DFT results

Task: estimate the r²SCAN result for a (111) slab of bixbyite Lu₂O₃.
Answer: ionization potential 5.67 eV

Q: What does r²SCAN give for a (001) slab of Ag₃CsTe₃ [C2/m]?
A: The ionization potential is 3.71 eV.

Task: estimate the r2SCAN+rVV10 result for the (100) surface of MgB2O4 [C2/c].
Answer: ionization potential 7.16 eV

Q: What does r²SCAN give for a (010) slab of AlAs₂Na₃ [Ibam]?
A: The ionization potential is 2.85 eV.

Q: What does r²SCAN give for the (100) surface of RbAg2AsS4 [I-42m]?
A: The ionization potential is 5.07 eV.

Q: What does r²SCAN give for a (0001) slab of CaMg₂N₂ [P3̄m1]?
A: The ionization potential is 3.23 eV.

Q: What does r²SCAN give for the (100) surface of Zn2WO4 [Imm2]?
A: The ionization potential is 5.25 eV.

Task: estimate the r²SCAN result for the (001) surface of Ac2GeO5 [Pnma].
Answer: ionization potential 3.93 eV

Task: estimate the r²SCAN result for the (100) surface of GaMo4S8 [F-43m].
Answer: ionization potential 5.28 eV

Q: What does r²SCAN give for a (112̄0) slab of Be₃CdS₄ [R3m]?
A: The ionization potential is 6.01 eV.

Task: estimate the r²SCAN result for a (110) slab of NbO₄Ta [I4₁md].
Answer: ionization potential 4.46 eV

Task: estimate the r2SCAN+rVV10 result for a (010) slab of CsTe₅Tl [Cmcm].
Answer: ionization potential 3.59 eV

Task: estimate the r²SCAN result for a (110) slab of BeCaO₂ [I4̄2d].
Answer: ionization potential 4.69 eV

Q: What does r²SCAN give for a (100) slab of As₂Zn [P2₁/c]?
A: The ionization potential is 4.56 eV.

Task: estimate the r2SCAN+rVV10 result for a (112̄0) slab of wurtzite TeZn.
Answer: ionization potential 5.43 eV
In the lab, TeZn (F-43m) shows an ionisation energy of 5.79 eV.

Q: What does r2SCAN+rVV10 give for a (101̄2) slab of SZn [P6₂22]?
A: The ionization potential is 6.24 eV.
Experimentally, SZn (phase not stated) has an ionisation energy of 7.6 eV.

Task: estimate the r²SCAN result for the (010) surface of BaAg2GeTe4 [I222].
Answer: ionization potential 5.01 eV

Task: estimate the r²SCAN result for a (010) slab of ErRbSe₃Zn [Cmcm] (remark: 4f levels left out).
Answer: ionization potential 3.27 eV

Task: estimate the r2SCAN+rVV10 result for a (0001) slab of 1T-HfS₂ [P3̄m1].
Answer: ionization potential 6.68 eV

Task: estimate the r²SCAN result for the (010) surface of Ba2SrTi2O7 [Fmm2].
Answer: ionization potential 3.35 eV

Task: estimate the r2SCAN+rVV10 result for a (100) slab of MgO₃Sn₂ [Cmcm].
Answer: ionization potential 4.70 eV

Q: What does r²SCAN give for a (010) slab of KLi₃O₄Pb [P1̄]?
A: The ionization potential is 4.51 eV.

Task: estimate the r²SCAN result for a (100) slab of GaSe₄Ta₄Te₄ [F4̄3m].
Answer: ionization potential 4.87 eV

Task: estimate the r²SCAN result for a (0001) slab of O₆SnSrTe [P312].
Answer: ionization potential 4.90 eV

Task: estimate the r²SCAN result for a (011) slab of Li₅S₄Y [Immm].
Answer: ionization potential 4.62 eV

Q: What does r2SCAN+rVV10 give for a (001) slab of K₂Se₄W [Pnma]?
A: The ionization potential is 4.90 eV.

Task: estimate the r²SCAN result for a (100) slab of O₇Si₂SrZr [P2₁/c].
Answer: ionization potential 6.77 eV

Task: estimate the r²SCAN result for a (112̄0) slab of Ba₃O₁₂SrW₂Zn₂ [R3m].
Answer: ionization potential 5.80 eV

Task: estimate the r²SCAN result for a (101̄2) slab of BaO₃Ra₂ [P3̄m1].
Answer: ionization potential 2.99 eV

Task: estimate the r²SCAN result for the (10-14) surface of RbScO2 [R-3m].
Answer: ionization potential 3.66 eV

Q: What does r²SCAN give for a (311̄) slab of Hf₂O₆Ti [C2/c]?
A: The ionization potential is 7.18 eV.

Q: What does r²SCAN give for a (111) slab of Ga₄O₇Sr [C2/c]?
A: The ionization potential is 5.79 eV.